DFT results

DD-PBE0 on HSE06 geometries run on monoclinic ZrO2 (space group P21/c), La on Zr's site next to a vacancy of O, charge 0, spin 1/2, on the O site with 3 Zr at a mean 2.09 Å, about C1 symmetry, nucleus: Zr with 7 O at 2.04 to 2.29 Å, 3.46 Å from the atom with the most spin (remark: hardly checked against measurements for such a metal; the orbital term is left out, and may be large; the isotropic part lacks core polarization) finished: axial ⁹¹Zr hyperfine coupling b (A∥ = a + 2b) = -0.67 MHz